According to DFT (r2SCAN), a pair made of oxygen substituting for carbon and boron substituting for silicon in 4H-SiC (4H structure, net charge 0, Cs-symmetric geometry) has a mean separation of the defect's boron atom from 3 neighbouring carbon atoms of 1.657 Å, a mean separation of the defect's oxygen atom from 3 neighbouring silicon atoms of 1.844 Å and a net integrated spin magnetization of 1 μ_B.

According to RPBE at r2SCAN's lattice, a pair made of boron at a substitutional site and aluminum at a substitutional site in diamond (C) (+1 charge state, symmetry close to C3v) has a mean separation of the defect's boron atom from 3 neighbouring carbon atoms of 1.522 Å.